Simulation summary

hydroxylated wz-ZnO(10-10) surface bearing 3.0 terminal and 3.0 bridging OH plus 3.0 H2O per nm², reaction O-H* + SiH3(NiPr2) → O-SiH3* + HNiPr2 (first ligand exchange), 1.34 nm² surface cell by HSE06-D3(BJ)//r²SCAN+rVV10 (remark: r2SCAN+rVV10 missed its lab check on barriers; a higher saddle may lie on the way; a lower path may exist; the path ends above the lowest product, and the step's own rise may be far lower; the saddle covers only a later part of the step; the saddle may be that of another motion) -> energetic span of the reaction path, desorption included (largest rise from any state to a later one) 0.85 eV
a single Zr adatom at a close-packed step of W(110) by transition-state theory on RPBE with r²SCAN+rVV10's prefactor (remark: the same calculation in r2SCAN+rVV10 missed its lab check on barriers) -> per-path rate constant for hopping along the foot of the step at 25 °C 720 s⁻¹, per-path rate constant for hopping along the foot of the step at 100 °C 59000 s⁻¹, per-path rate constant for hopping along the foot of the step at 250 °C 9e+06 s⁻¹, per-path rate constant for hopping along the foot of the step at 400 °C 1.5e+08 s⁻¹